Crystal & Symmetry & Case & Functional & Result \\
\hline
Zn(OH)2·H2O & P1 & (010) face & r2SCAN & surface energy 0.34 J/m2 \\
Zn2AuGaTe4 (zinc gold gallium telluride) & I-42m & - & HSE06 & theoretical least direct gap 1.31 eV \\
Fe5CoB2 (iron cobalt boride) & Amm2 & - & r2SCAN & density 7.51 g/cm³; energy above competing phases 31 meV/atom; cohesive energy 5.26 eV/atom; states at Fermi level 0.33 per eV per atom \\
Li2Zn2Mo2O9 (lithium zinc molybdenum oxide) & P-3c1 & (10-14) face & r2SCAN & surface energy 0.63 J/m2 \\